the transition state in the aqueous cleavage of the Ge-H bond of GeH(GeH3)2-H (a cluster model of germanium) by HO2⁻ (keeping its O-O bond), 3 further explicit waters, etchant at 1 mol/L, direct path with no adduct; at this point: Ge-O forms, Ge-H breaks and H transfer | ωB97M-V/SMD//B3LYP-D4 | Wiberg index of the scissile Ge–H bond to the leaving group 0.27 | IAO net charge q(Ge) of the central atom 0.44 e | IAO partial charge of the leaving hydrogen atom -0.29 e | Wiberg bond index of the forming Ge–O bond 0.61
transition state in the aqueous oxidation of the Ge-H bond of Ge(GeH3)3-H (a cluster model of germanium) by peracetic acid, 3 further explicit waters, etchant at 1 mol/L, one-step oxidation; at this point: Ge-O forms, H-O forms, Ge-H breaks and O-O breaks | ωB97M-V/SMD//B3LYP-D4 (remark: probably too high, as this functional overestimates saddles with a long O-O bond) | Wiberg index of the scissile Ge–H bond to the leaving group 0.69 | IAO net charge q(Ge) of the central atom 0.06 e | IAO partial charge of the leaving hydrogen atom 0.02 e | Wiberg bond index of the forming Ge–O bond 0.10
transition state in the aqueous cleavage of the Ge-H bond of GeH(SiH3)2-H (a cluster model of SiGe) by HF, 3 further explicit waters, etchant at 1 mol/L, direct path with no adduct; at this point: Ge-F forms, Ge-H breaks and 4 H transfers | ωB97M-V/SMD//B3LYP-D4 | Wiberg index of the scissile Ge–H bond to the leaving group 0.45 | IAO net charge q(Ge) of the central atom 0.31 e | IAO partial charge of the leaving hydrogen atom -0.22 e | Wiberg bond index of the forming Ge–F bond 0.27
second transition state in the aqueous oxidation of the Ge-H bond of Ge(GeH3)2F-H (a cluster model of germanium) by peracetic acid, 3 further explicit waters, etchant at 1 mol/L, multistep oxidation; at this point: Ge-O forms, H-O forms, Ge-H breaks, Ge-O breaks and O-O breaks | ωB97M-V/SMD//B3LYP-D4 (remark: probably too high, as this functional overestimates saddles with a long O-O bond) | Wiberg index of the scissile Ge–H bond to the leaving group 0.67 | IAO net charge q(Ge) of the central atom 0.63 e | IAO partial charge of the leaving hydrogen atom 0.00 e | Wiberg bond index of the forming Ge–O bond 0.10
transition state in the aqueous cleavage of the Ge-H bond of GeH(SiH3)2-H (a cluster model of SiGe) by OH⁻, 3 further explicit waters, etchant at 1 mol/L, direct path with no adduct; at this point: Ge-O forms, Ge-H breaks and H transfer | ωB97M-V/SMD//B3LYP-D4 | Wiberg index of the scissile Ge–H bond to the leaving group 0.17 | IAO net charge q(Ge) of the central atom 0.43 e | IAO partial charge of the leaving hydrogen atom -0.34 e | Wiberg bond index of the forming Ge–O bond 0.60